Simulation summary

Task: estimate the a mean-field microkinetic model on optB88-vdW//rev-vdW-DF2 (worse than guessing on published processes) result for thermal-mode ALD of WSi₂, step 1 WF₆, step 2 SiH₂I₂, on the Si-terminated tetragonal WSi₂(112) growth surface (doses: 10 Pa for 2 s then 100 Pa for 10 s, with 5 s purges) (remark: this model missed its lab check; some by-products' volatility is assumed; saturation is unsure, as dense layers rebuild the surface; no growth of WSi2; that may be false, as this functional puts deposition too far uphill; not yet steady).
Answer: net Si growth per cycle (200 °C) 0.00 atoms/nm² and net W growth per cycle (200 °C) 0.00 atoms/nm²

Q: What does ωB97M-V//r2SCAN+rVV10 give for the reaction Hf(NEtMe)4 → Hf(NEtMe)3* + NEtMe* (Hf(NEtMe)4 = tetrakis(ethylmethylamido)hafnium) on amorphous Ta₂O₅ with 4.7 OH/nm² (1.27 nm² surface unit cell) (remark: r2SCAN+rVV10 missed its lab check on barriers; crowded by its periodic images; one patch of a glass that a learned potential made; other bonds change too; the slab has a lower form)?
A: The activation barrier (from the adsorbed state) is 0.75 eV.

Task: estimate the LDA result for the polar o-phase of Hf₀.₅Zr₀.₅O₂ (Pca2₁) (unstressed, disorder represented by a single Hf₁₆Zr₁₆O₆₄ quasirandom cell) (remark: not checked against measurements).
Answer: Hill bulk modulus 232 GPa and Hill shear modulus 116 GPa

Task: estimate the ωB97M-V//r2SCAN+rVV10 result for the reaction O-H* + Ru(EtCp)2 → O-Ru(EtCp)* + EtCpH (Ru(EtCp)2 = bis(ethylcyclopentadienyl)ruthenium) at a full inhibitor layer of CF3COOH (bound by CF3COOH + OH* → C2O2F3* + H2O; 3.4 per nm²), less one molecule per cell, on amorphous SiO₂ with 4.1 OH/nm² (1.45 nm² surface unit cell) (remark: not checked against measurements; one patch of a glass that a learned potential made; the slab has a lower form).
Answer: reaction energy (from the separated reactants to the adsorbed products) 1.20 eV

Q: What does r2SCAN + Boltzmann transport with a constant mean free path give for Sn₆Ru₄Y (I4̄2m, No. 121) (DFT-r2SCAN optimised crystal structure) (remark: this method missed its lab check)?
A: The ordinary weak-field Hall coefficient at 295 K (negative if electron-like) (field along a) is 3.31 ×10⁻¹⁰ m³/C, the ordinary weak-field Hall coefficient at 295 K (negative if electron-like) (field along c) is 8.38 ×10⁻¹⁰ m³/C and the ordinary weak-field Hall coefficient at 295 K (negative if electron-like) (averaged over directions) is 5.00 ×10⁻¹⁰ m³/C.

Q: What does RPBE//r2SCAN+rVV10 give for the reaction Et2S → C2H5S* + C2H5* (Et2S = diethyl sulfide) on bare Ru(0001) (1.01 nm² cell) (remark: r2SCAN+rVV10 missed its lab check on barriers; a lower path may exist)?
A: The activation barrier (from the adsorbed state) is 1.03 eV and the transition-state energy (relative to the separated reactants) is 0.22 eV.

Task: estimate the r2SCAN ΔSCF result for the complex formed by Cl on the O site and Ge on the Al site (Cl_O–Ge_Al) in alpha-Al₂O₃ (R3̄c, No. 167) (charge 0, atom: Ge with 5 O at 1.95 to 2.42 Å and 1 Cl at 2.46 Å, part of the defect) (remark: such values missed their lab check).
Answer: core-level Ge 2p binding-energy shift (relative to Ge on Al's site at charge +1) -2.36 eV, initial-state part of the Ge 2p shift (relative to Ge on Al's site at charge +1) -2.20 eV and final-state (screening) part of the Ge 2p shift (relative to Ge on Al's site at charge +1) -0.16 eV

Task: estimate the r²SCAN result for Cd on the Si site (Cd_Si) in zinc-blende SiGe (F4̄3m, No. 216) (alloy with ordered site occupancy, spin-only moment 2 μ_B at charge state 0, 1 μ_B at charge state -1) (remark: the spin is unsure; less sure for a partly filled level; such values missed their lab check).
Answer: emission width at 0 K (hole capture at charge -1) 0.06 eV